Compound  Space group  Case  Method  Remark  (+1/-1) CTL above the VBM [eV]  (+1/-1) CTL below the CBM [eV]
In$_2$AlAs$_3$  I$\bar{4}$m2  arsenic vacancy (V$_\text{As}$), on the 2c site with fractional coordinates (0, 0.5, 0.25)  DFT-HSE06  further charges may be stable  0.70  0.42